First-principles data

Formula & Space group & System & Theory & Remark & ΔE_sub [eV] \\
\hline
MgSnPAs & I2₁2₁2₁ & gallium-for-tin substitution, 1 in 8 & DFT-LDA & doubtful: it includes the strain energy of another functional's geometry & 0.36 \\
AlB₃As₄ & R3m & silicon-for-arsenic substitution (site 4 of 4), 1 in 16 & DFT-LDA & doubtful: it includes the strain energy of another functional's geometry & -0.01 \\
ordered ScSe₀.₇₅S₀.₂₅ & Cmmm & chlorine-for-selenium substitution (site 2 of 2), 1 in 12 & HSE & - & 1.36 \\
PdAl & P213 & Au substituting for Pd, 1 in 16 & HSE & doubtful & 0.91 \\
Ca2Al2O5 & Fmmm & In substituting for Al (4-fold site), 1 in 8 & DFT-LDA & doubtful: it includes the strain energy of another functional's geometry & 4.43 \\
Pb₂CdSnSe₄ & P2/m & copper-for-cadmium substitution, 1 in 4 & r²SCAN & doubtful & 1.12 \\
Sc₃HfAl₈ & R3m & magnesium-for-scandium substitution (next to 12 Al, 1 Hf and 3 Sc), 1 in 12 & r²SCAN & - & 1.64 \\
3C-SiC & F-43m & Fe substituting for Si, 1 in 27 & WC & doubtful: it includes the strain energy of another functional's geometry & 3.40 \\